- CsRb3Tl2In2Te4 (Pm, No. 6): r²SCAN average bond length from Cs to its 6 closest atoms 3.833 Å, average bond length from Rb to its 6 closest atoms 3.715 Å
- Cs2ThPbS4 (P2/m, No. 10): r²SCAN average bond length from Cs to its 6 closest atoms 3.536 Å
- Cs3In2I5 (C2/m): GGA-PBEsol average bond length from Cs to its 6 closest atoms 3.764 Å
- CsRb2Bi3Te2SSe3 (Cm, No. 8): r²SCAN average bond length from Cs to its 6 closest atoms 3.609 Å, average bond length from Rb to its 6 closest atoms 3.543 Å
- FrCs3CuBr3 (Amm2, No. 38): r²SCAN average bond length from Cs to its 6 closest atoms 3.674 Å